crystal & symmetry & theory & computed smallest direct band-gap energy E_g,dir [eV] \\
\hline
Cs3U2O7 & Cmcm & HSE & 2.98 \\